Computed values

Task: estimate the r2SCAN result for an O atom (bonded to 1 Ga and 2 Zn at 1.84 to 1.98 Å) in low-density amorphous InGaZnO4 (5.24 g/cm³) (pristine, quenched model 5) (remark: such values missed their lab check; a learned potential made the glass).
Answer: nuclear quadrupole coupling constant C_Q of ¹⁷O 3.44 MHz and EFG asymmetry parameter η 0.32